At the GGA-PBEsol level, AgNi2AlTe4 (I-42m) shows a lowest ω_opt(Γ) (< 0 if imaginary) of 46.40 cm^-1.

According to GGA-PBEsol, LaCN2Cl (P2_1/m) (-3.6% biaxial strain in the (001) plane) has a lowest ω_opt(Γ) (< 0 if imaginary) of 81.87 cm^-1, a ⟨ε∞⟩ of 4.968 and a zero-frequency electronic refractive index (directional average) of 2.229.

According to MACE-MPA-0 (machine-learned potential), Pd2PtSn4 (C2/m) has a lowest ω_opt(Γ) (< 0 if imaginary) of 51.40 cm^-1.

According to PET-OMAD-S (machine-learned potential), Pb3Se4 (C2/m) has a lowest ω_opt(Γ) (< 0 if imaginary) of 39.10 cm^-1.

At the r2SCAN+rVV10 level, C4H5PO4S (P-1) shows a lowest ω_opt(Γ) (< 0 if imaginary) of 48.31 cm^-1.

At the MACE-MPA-0+D3(BJ) (machine-learned potential) level, BaHfAs2O8 (P-3m1) shows a lowest ω_opt(Γ) (< 0 if imaginary) of -68.84 cm^-1.

According to SevenNet-0 (machine-learned potential), Li2Y2SiS6 (Cc) has a lowest ω_opt(Γ) (< 0 if imaginary) of 39.00 cm^-1.

According to GGA-PBEsol, Lu5BiS4 (Immm) has a lowest ω_opt(Γ) (< 0 if imaginary) of 39.39 cm^-1.